1. TiGeSi [Fdd2]: HSE theoretical E_gap 0.00 eV
2. K₂ZrO₃ [Cmmm]: HSE12 theoretical E_gap 4.29 eV
3. GaO [Immm], at 8 GPa: revTPSS theoretical E_gap 2.39 eV
4. IrCu [I4₁/amd], lattice fixed to that of IrRh: HSE theoretical E_gap 0.00 eV
5. CsRb₅Au₂Br₄ [C2/m], (001) plane strained biaxially by -1.5%, remaining dimensions unchanged: GGA-PBEsol theoretical E_gap 3.19 eV
6. Sc₄PAs₃ [Cmmm], under uniaxial strain of +3% in the [010] direction: r2SCAN-L theoretical E_gap 0.00 eV
7. ZnBiAsSe [R3m]: HSE theoretical E_gap 0.57 eV
8. Hg₄Br₅ClI₂ [Fmm2]: HSE06+D3(BJ) theoretical E_gap 1.97 eV
9. Hf₂SSe₂Te [P3m1], +1.5% [112̄0] uniaxial strain, lateral dimensions fixed: rev-vdW-DF2 theoretical E_gap 0.00 eV
10. Li₂SnO₃ [Cmmm], +2.4% [100] uniaxial strain, lateral dimensions fixed: GLLB-SC theoretical E_gap 4.84 eV
11. BaMgSbF [P4/nmm]: MS2 theoretical E_gap 1.36 eV
12. IrRhIn₂ [Pmmm]: SOGGA theoretical E_gap 0.00 eV